LAK on r2SCAN geometries predicts that an O atom (neighbours Zn at 1.86 Å (which has 2 O), Zn at 1.92 Å (4 O), Zn at 1.92 Å (4 O); 3.04 Å from the defect) at an O vacancy holding one H (charge 0; as H on metal; the missing O was bonded to 1 Ga and 3 Zn; nearest metals Zn at 1.6 Å, Ga at 1.9 Å, Zn at 2.3 Å, Zn at 2.3 Å and Ga at 3.2 Å) in amorphous Ga-Zn-O with Ga:Zn = 1:5 (remark: a learned potential made the glass; it may ionize in a larger cell; this form is never the stable one in HSE06) has a s contribution to the local spin moment in the PAW sphere of 0.006 electrons and a p contribution to the atom's net spin in its projector augmented-wave (PAW) sphere of 0.042 electrons.
LAK on r2SCAN geometries gives an In atom (neighbours O at 2.08, 2.09, 2.12, 2.20 and 2.33 Å; nearest metal Zn at 2.94 Å; 7.58 Å from the defect) at an O vacancy holding one H (charge 0; as H on metal; the missing O was bonded to 2 In and 2 Zn; nearest metals Zn at 1.7 Å, Zn at 1.8 Å, Ga at 2.7 Å, In at 2.7 Å and Ga at 3.3 Å) in a-InGaZnO₄ cooled at a rate of 270 × 10¹² K/s (remark: a learned potential made the glass; it may ionize in a larger cell; this form is never the stable one in HSE06) a s contribution to the local spin moment in the PAW sphere of 0.003 electrons, a p contribution to the atom's net spin in its projector augmented-wave (PAW) sphere of 0.001 electrons and an atomic d spin population ρd within the PAW radius of 0.000 electrons.
r2SCAN gives an O atom (neighbours Ga at 1.80 Å (which has 4 O), Ga at 1.85 Å (4 O), Zn at 1.97 Å (4 O); 2.37 Å from the defect) at an O vacancy (charge +1; the missing O was bonded to 2 Ga and 1 Zn; nearest metals Ga at 1.7 Å, Zn at 2.3 Å, Ga at 3.1 Å, Ga at 3.3 Å and Ga at 3.4 Å) in amorphous Ga-Zn-O with Ga:Zn = 2:1 (remark: a learned potential made the glass; it may ionize in a larger cell; this form is never the stable one in HSE06) a s contribution to the local spin moment in the PAW sphere of 0.010 electrons and a p contribution to the atom's net spin in its projector augmented-wave (PAW) sphere of 0.053 electrons.
LAK on r2SCAN geometries predicts that an O atom (neighbours Zn at 1.91 Å (which has 4 O), Ga at 1.97 Å (4 O), Zn at 2.11 Å (5 O), In at 2.15 Å (6 O); 3.38 Å from the defect) at an O vacancy holding one H (charge 0; as H on metal; the missing O was bonded to 1 In, 1 Ga and 1 Zn; nearest metals Zn at 1.7 Å, Ga at 2.0 Å, In at 2.6 Å, Ga at 3.1 Å and Ga at 3.3 Å) in amorphous In-Ga-Zn-O (In:Ga:Zn = 1:2:1) (remark: a learned potential made the glass; it may ionize in a larger cell; this form is never the stable one in HSE06) has a s contribution to the local spin moment in the PAW sphere of 0.005 electrons and a p contribution to the atom's net spin in its projector augmented-wave (PAW) sphere of 0.041 electrons.